First-principles data

formula & system & functional & narrowest Cl–La–Cl angle [degrees] & max. bond angle Cl-La-Cl [degrees] \\
\hline
gaseous LaCl3(C2H4)⁻ & doublet, anion of: trichloro(ethylene)lanthanum & ωB97X-D3(BJ) & 107 & 116 \\